DFT results

| Compound | Symmetry | Case | Method | Remark | Result |
|---|---|---|---|---|---|
| tetragonal Nb3B2 | P4/mbm | - | r²SCAN | - | electronic DOS in a window of about ±0.4 eV centered on the Fermi energy 0.295 states/eV per atom |
| (010) monoclinic CsRbIn2O2 surface | Cm | 7.1 Å slab | GGA-PBEsol | doubtful: the cells may differ in a second way, such as a distortion that only some of them made, so their differences needn't come from the stated change | E_vac − E_CBM 2.27 eV |
| monoclinic Ge3Si | P2_1/m | - | MACE-MPA-0 (machine-learned potential) | - | E_form 0.00 eV atom⁻¹ |
| LiYbPb | P-6m2 | (11-20) surface, 7.3 Å film | r²SCAN | - | surface formation energy 0.88 J m⁻² |
| (110) cubic TiMnPtAl surface | F-43m | 4.2 Å slab | LDA | doubtful: it includes the strain energy of another functional's geometry | surface formation energy 2.57 J m⁻² |
| hexagonal Zr3VC2 | P6_3/mmc | neutral C vacancy, 36-atom supercell, referenced to the pure elements | r²SCAN | not the ground state; doubtful: the cells may differ in a second way, such as a distortion that only some of them made, so their differences needn't come from the stated change | defect formation energy 1.91 eV |
| HgZn2S2Se | P3m1 | (11-20) surface, 9.9 Å film | GGA-PBEsol | - | E_vac − E_CBM 4.40 eV |
| Au2Sn2Sb | Cmc21 | (010) surface, 6.3 Å film | HSE | doubtful: it includes the strain energy of another functional's geometry | surface formation energy 0.49 J m⁻² |
| KHgSe | - | slab cut parallel to the (001) plane, slab thickness of about 7 Å, indexed in the ordered cell, K atoms nearest the surface replaced with Cs | HSE06@PBE | - | calculated min. direct gap 1.802 eV |
| Ti4CSb2 | - | slab cut parallel to the (001) plane, slab thickness of about 14 Å, indexed in the ordered cell, Ti atoms nearest the surface replaced with Sc | HSE | - | electronic DOS in a window of about ±0.2 eV centered on the Fermi energy 0.488 states/eV per atom |
| (11-20) rhombohedral HgZn4S3Te2 surface | R3m | 8.1 Å slab | HSE12 | - | calculated min. direct gap 2.628 eV |
| (001) monoclinic ZrTaO4 surface | P2_1/c | 7.9 Å slab | LDA | - | vacuum work function 3.73 eV |
| (10-10) hexagonal WNi2 surface | P6/mmm | 7.0 Å slab | HISS | doubtful: it includes the strain energy of another functional's geometry | surface formation energy 2.90 J m⁻² |
| tetragonal Ca2Pd4CuAs3 | P-4m2 | neutral Pd vacancy (site 1 of 3), 30-atom supercell, referenced to the pure elements | r²SCAN | - | defect formation energy 1.04 eV |
| orthorhombic Co2PtNi2Al3 | Cmmm | neutral Ni vacancy, 32-atom supercell, referenced to the pure elements | HSE | doubtful: it includes the strain energy of another functional's geometry | defect formation energy 0.85 eV |
| trigonal Sr3HfGe2O9 | P-3m1 | - | DD-r²SCANH | - | calculated largest eigenvalue gap in the neighborhood of the Fermi level 5.472 eV; calculated HOMO-LUMO gap 5.472 eV |
| tetragonal Ti4Rh5Cu | P4/mmm | neutral Rh vacancy (site 1 of 3), 40-atom supercell | r²SCAN | - | mean radial shift ⟨Δr⟩ of the defect's first neighbours (negative if inward) -0.037 Å; maximum displacement of a host atom from its unrelaxed position 0.063 Å |
| rhombohedral MgMn2F6 | R-3 | - | PBEsol+DMFT | - | max. long-lived d moment (PM state) 4.922 μ_B; maximum instantaneous local moment of a d shell 4.929 μ_B |
| Zr2TiN2 | C2/m | - | r²SCAN | - | a-axis lattice constant 10.16 Å; b-axis lattice constant 4.682 Å; lattice parameter c 6.214 Å; density 6.358 g/cm^3; ⟨dNN⟩ 2.117 Å; conventional unit-cell parameter β 114.2 ° |
| HfCo6Zn5 | - | (010) film, about 12 Å thick ({110} on the underlying cubic axes), with Li for the outermost Zn | HISS | - | calculated electronic band gap 0.00 eV |
| rhombohedral Hf3Zr3TiN8 | R-3m | neutral Ti-on-Hf antisite defect, 30-atom supercell | mTASK | - | electronic DOS in a window of about ±0.4 eV centered on the Fermi energy 0.214 states/eV per atom |
| SrMg2Rh | Cmcm | (001) surface, 8.0 Å film | PET-OMAD-S (machine-learned potential) | - | surface formation energy 0.77 J m⁻² |
| (11-20) rhombohedral zinc carbodiimide surface | R-3m | 9.7 Å slab | mBEEF | - | ionization potential (IP) 5.91 eV |
| hexagonal PuNi5 | P6/mmm | Au at the Ni position (6-fold site), 1 out of 30 | SOGGA | doubtful: it includes the strain energy of another functional's geometry | substitution energy E_sub 0.43 eV |
| triclinic Hf2ZrSn2Se10 | P-1 | S at the Se position (next to 1 Hf and 2 Sn), 1 out of 20 | r²SCAN+D3(BJ) | - | substitution energy E_sub -0.27 eV |
| Z-phase TaCrN | P4/nmm | - | r²SCAN | - | electronic DOS in a window of about ±0.2 eV centered on the Fermi energy 0.346 states/eV per atom |
| tetragonal Sc2NbSi2 | P4/mbm | W at the Nb position, 1 out of 6 | HSE | - | electronic DOS in a window of about ±0.4 eV centered on the Fermi energy 0.525 states/eV per atom |
| Y3PSbAs | C2/m | - | r²SCAN | - | mean atomic volume 25.8 Å³ per atom |
| triclinic Rb4CuSi2O7 | P-1 | N at the O position (site 3 of 4), 1 out of 14 | r²SCAN+D4 | - | total spin moment per cell 3 μ_B; maximum atom-resolved spin moment 0.623 μ_B |
| monoclinic LaNi2O4 | C2/c | Y at the La position, 1 out of 4 | N12 | - | total spin moment per cell 4 μ_B; maximum atom-resolved spin moment 0.410 μ_B |
| fluorite-type CoSi2 | Fm-3m | Fe substituting for Si, 1 in 32 | optB86b-vdW | doubtful: it includes the strain energy of another functional's geometry | substitution energy E_sub 0.97 eV |
| (110) tetragonal VNiGa surface | I4mm | 3.8 Å slab | LDA | doubtful: it includes the strain energy of another functional's geometry | surface formation energy 2.29 J m⁻² |